Computed values

a bilayer of GaSe-type GaInS2 (S-Ga-In-S from the bottom) on SnS2 in AbC AccA stacking, sites lettered from the bottom, anions in capitals, strained to a common lattice by rev-vdW-DF2 (remark: not checked against measurements) → d_int (distance between the layers' facing atomic planes) 3.026 Å, potential step ΔV (upper minus lower vacuum) -277.3 mV, ω_shear (rigid layers) 17.0 cm⁻¹, rigid-layer LBM frequency 30.6 cm⁻¹
Ru(acac)3 adsorbed on Ru(0001) precovered with 15.7 Zn per nm², 1.59 nm² cell, acac: acetylacetonate by RPBE//rev-vdW-DF2 (remark: the same calculation in rev-vdW-DF2 missed its lab check on clean surfaces; it binds differently on the clean surface) → adsorption energy penalty vs. the clean surface (positive = weaker binding) -0.77 eV
germanium-I, C substitutional adjacent to a N substitutional, net spin 1 μB at charge 0 and 0 μB at charge -1 by DFT-r2SCAN (remark: this method missed its lab check) → E(0/−1) - E_VBM 0.19 eV, E_CBM - E(0/−1) 0.26 eV
zinc-blende SiGe (F-43m), Ta on Si's site, an ordered alloy, charge -1, spin 1, about Td symmetry, nucleus: Ge with 3 Si at 2.39 Å and 1 Ta at 2.52 Å, 2.52 Å from the atom with the most spin, mean of 4 alike by PBEsol on HSE06 geometries (remark: the isotropic part lacks core polarization) → ⁷³Ge Fermi contact hyperfine interaction 10.3 MHz, ⁷³Ge anisotropic hf coupling A_aniso (A∥ = A_iso + 2A_aniso) 0.28 MHz
(110)-oriented silicon in which every top surface atom carries one H atom, etch step (*Si)(*SiH)2Si• + Cl2(g) → (*Si)(*SiH)2SiCl + Cl(g) (the dangling bond taking Cl from Cl2), 1.25 nm² cell by RPBE//r²SCAN+rVV10 (remark: not checked against measurements; other bonds change too) → desorption energy E_des of the volatile product 1.47 eV
non-crystalline Ga-Zn oxide of metal composition Ga:Zn = 1:2, Zn atom (bonded to 4 O; 2.54 Å from the defect) at interstitial H (charge +1; as a hydroxyl; nearest metals Ga at 2.4 Å, Zn at 2.5 Å, Zn at 2.5 Å, Zn at 2.7 Å and Zn at 2.7 Å) by LAK on r²SCAN geometries (remark: such values missed their lab check; a learned potential made the glass; includes a lasting rearrangement of the glass) → nuclear quadrupole coupling constant C_Q of ⁶⁷Zn 30.6 MHz
Al1 Ga3 P4 (P-43m), Al-site Pt, an ordered alloy by DD-RSH-CAM → minimum Pt–P interatomic distance in charge state +1 2.30 Å, Δr(Pt) from the lattice site, q = +1 0.22 Å, minimum Pt–P interatomic distance in charge state 0 2.31 Å, Δr(Pt) from the lattice site, q = 0 0.21 Å, minimum Pt–P interatomic distance in charge state -1 2.32 Å, Δr(Pt) from the lattice site, q = -1 0.00 Å
galena (PbS) (Fm-3m), Sb on Pb's site, with the pure elements as reservoirs by rev-vdW-DF2 with HSE06 band edges (remark: not checked against measurements) → midgap formation energy 0.96 eV, thermodynamically stable charge state at EF = E_VBM + Eg/2 1 e